First-principles data

CuAl2-type NiTa2 (I4/mcm, #140) was studied in r²SCAN, where its density of states within about 0.2 eV of the Fermi energy equals 0.873 states/eV per atom.